rev-vdW-DF2 predicts that gaseous Al2(tmeda)(Me)6 (from the crystal with space group P21/c, 2 formula units per primitive cell) has a total dipole moment μ_tot of 0.99 D, a lowest ω_harm of 10 cm⁻¹, an average Al–C bond length of 1.990 Å and an average Al–N bond length of 2.120 Å.
DD-r2SCAN predicts that the P_Si defect in hafnon (HfSiO4) (most favourable atomic arrangement for each defect charge) (remark: not checked against measurements) has a charge-state +1 relaxation volume, Fermi level pinned to the valence band edge of -1.8 Å^3, a relaxation volume at charge +1, Fermi level at the bottom of the conduction band of 2.1 Å^3, a strain derivative of the defect formation energy, dE_f/dε, for biaxial tension in the (001) plane, q = +1, EF at the VBM of 0 meV/% and a formation energy change per unit tensile strain under [100] uniaxial stress, q = +1, EF at the valence band maximum of 0 meV/%.
r2SCAN ΔSCF on r2SCAN+rVV10 geometries gives a C atom (bonded to 3 H and N; one of 6 alike) of gaseous (tert-butylimido)tris(dimethylamido)tantalum (Ta(NtBu)(NMe2)3) (isolated molecule) (remark: its lab check passed, but lacked some of these elements) a binding energy Eb of the carbon 1s level with respect to the vacuum level on a scale anchored to one measured peak of 290.80 eV, a C 1s binding energy shift relative to C bonded to 4 H in gas-phase CH4 of -0.04 eV, a ΔBE_initial(C 1s) vs. C bonded to 4 H in CH4(g) of 0.90 eV and a C 1s final-state shift (screening part only) vs. C bonded to 4 H in CH4(g) of -0.94 eV.
a collision-limit estimate on r2SCAN-D4//PBE0-D3(BJ) gives the gas-phase reaction In(guan)3 → In(guan)2 + guan (guan: N,N'-diisopropyl-2-dimethylamidoguanidinato) (remark: not checked against measurements) a log10(k∞,max/s⁻¹) at 200 °C of -9.9, a log10(k∞,max/s⁻¹) at 300 °C of -4.2 and a log10(k∞,max/s⁻¹) at 400 °C of -0.2.
HSE06 ΔSCF on r2SCAN+rVV10 geometries gives an N atom (in C3H10NSi; bonded to H and Si, and to Si of the surface) of reacted SiMe3(NHSiMe3) (split into C3H9Si (on Si) and C3H10NSi (on Si)) on clean Si(100)-p(2×2) with buckled dimers (surface concentration Γ = 0.85 nm⁻²) (remark: not checked against measurements; other products may be lower) a core-level N 1s binding-energy shift (relative to N bonded to H and 2 Si in gaseous SiMe3(NHSiMe3)) of -0.71 eV.
DFT (r2SCAN) gives a freestanding 0.64-nm-thick (0001)-oriented thin film of Ru [No. 194] (3 atomic planes, ordered array of 7.9 N adatoms per nm² on the upper surface) a relaxed interlayer distance between layers 1 and 2 from the top of 2.137 Å and a relaxed interlayer distance between layers 2 and 3 from the top of 2.078 Å.
r2SCAN+rVV10 predicts that Ca-doped polar orthorhombic Hf0.5Zr0.5O2 (Pca2₁) with Ca on 3.12% of cation sites and charge-compensating vacancies on 1.56% of O sites (Zr16Hf15CaO63 SQS supercell, one configuration, matched to the polar phase's (111) plane at +3% biaxial strain, own lowest-energy orientation) has a mean qB(Ca) of 1.59 e, a mean qB(Hf) of 2.73 e, a mean qB(Zr) of 2.69 e and a mean qB(O) of -1.36 e.
rev-vdW-DF2 on r2SCAN+rVV10 geometries predicts that the reaction Si-CH3 + HCl → Si-Cl + CH4 of one molecule with one Si-CH3 bond in organosilicate glass (SiCOH) with CH3/Si = 1/3 (Si30C10O55H30 model) (for one 1.84 Å Si–C bond selected for low transition-state energy, attacked Si coordinated by 3 O and 1 C, leaving C by 3 H and 1 Si, at 110°, 111° and 112° to the breaking bond) (remark: not checked against measurements; the glass is a bond-switching model) has a relative energy ΔE of the reactant complex (free gas + empty glass = 0) of -0.38 eV.
PBEsol + Boltzmann transport gives (110) surface of CsCl-type IrAl after random deposition of 4.0 Cl atoms per nm² and annealing (2 structures sampled and averaged, surface repeat unit of 101 Å²) (remark: the same calculation in r2SCAN missed its lab check on pure metals; a wider cell would probably scatter more) a diffusivity of surface scattering, 1 - p (0 if perfectly specular) of 0.435, a surface-scattering contribution to the resistivity–thickness product per surface, thick-film limit, averaged over current directions of 17.77 μΩ cm nm, a thickness-normalised excess resistivity Δρ·d for one surface of a thick film, current in the [001] direction of 11.89 μΩ cm nm and a thickness-normalised excess resistivity Δρ·d for one surface of a thick film, current in the [1-10] direction of 23.47 μΩ cm nm.
scalar-relativistic ωB97M-V predicts that an isolated pair of neutral W atoms (lowest electronic state found, relative to the separate atoms) (remark: not checked against measurements; lacks spin-orbit coupling, which matters here) has an interatomic potential energy U(r) at r = 1.8 Å of -0.972 eV and an interatomic potential energy U(r) at r = 2 Å of -2.842 eV.
r2SCAN+rVV10 predicts that monoclinic Hf0.5Zr0.5O2 (P21/c) alloyed with Si at 6.25% of the metal sites (Hf15Zr15Si2O64 SQS supercell, one configuration, matched to the polar phase's (001) plane at -2% biaxial strain, own lowest-energy orientation) (remark: the monoclinic phase is strongly distorted) has a mean qB(Si) of 3.30 e, a mean qB(Hf) of 2.72 e, a mean qB(Zr) of 2.68 e and a mean qB(O) of -1.37 e.
HSE06 on r2SCAN geometries gives a Ga atom (bonded to 5 O at 1.87 to 2.15 Å) in indium gallium oxide (amorphous, 3 In per 1 Ga) (defect-free quenched configuration #1) (remark: such values missed their lab check; a learned potential made the glass) a ⁷¹Ga C_Q of -9.9 MHz.